{"compound": "SrScPO", "space_group": "Pmc21, #26", "method": "r²SCAN", "Sc–O nearest-neighbor distance [Å]": 2.00, "Sc–P nearest-neighbor distance [Å]": 2.54, "Sr–O nearest-neighbor distance [Å]": 2.55}
{"compound": "Rb2HgZn3F12", "space_group": "P21/m, #11", "method": "r²SCAN", "per-atom electron population of the occupied F(2p) states": 5.7, "centre of gravity of the occupied F 2p states with respect to the Fermi energy [eV]": -2.54}
{"compound": "La3PtSi3", "space_group": "Imm2, #44", "method": "r²SCAN", "Pt–Si nearest-neighbor distance [Å]": 2.38, "NN Si–Si separation [Å]": 2.51, "La–Pt nearest-neighbor distance [Å]": 3.13, "La–Si nearest-neighbor distance [Å]": 3.15}
{"compound": "Rb2PdCl3F", "space_group": "Amm2, #38", "method": "r²SCAN+rVV10 shifted to the HSE06 gap", "index of refraction for a-polarized light (589 nm)": 1.60, "index of refraction along b at a wavelength of 589 nm": 1.83, "nc(589 nm)": 1.75}
{"compound": "LiTlNpSe3", "space_group": "Cmcm", "method": "r²SCAN+rVV10", "principal component of the electric field gradient at the lithium site [×10²¹ V/m²]": -0.067, "asymmetry parameter of the electric field gradient at Li": 0.46, "absolute value of eQV_zz/h at the lithium nucleus [MHz]": 0.065, "highest-frequency Li NQR line [MHz]": 0.034, "principal component of the electric field gradient at the thallium site [×10²¹ V/m²]": 4.13, "asymmetry parameter of the electric field gradient at Tl": 0.43}
{"compound": "B4O5F2", "space_group": "C2/m, #12", "method": "r²SCAN+rVV10", "mean B Bader volume [Å^3]": 1.5, "mean O Bader volume [Å^3]": 16.7, "mean F Bader volume [Å^3]": 15.7}
{"compound": "LaYO2Se", "space_group": "P21/m, #11", "method": "r²SCAN", "elastic stiffness constant C11 [GPa]": 123, "elastic stiffness constant C12 [GPa]": 43.1, "elastic stiffness constant C13 [GPa]": 58.8, "elastic stiffness constant C22 [GPa]": 149, "elastic stiffness constant C23 [GPa]": 52.4, "elastic stiffness constant C33 [GPa]": 173}
{"compound": "TlMn2S4", "space_group": "P2/m, #10", "method": "r²SCAN", "enthalpy of formation [eV/atom]": -0.75}